intermetallic Fe₂Pd₅Pt₄ (P2/m) by r2SCAN => N(E_F) including spin-orbit coupling 0.91 per eV per atom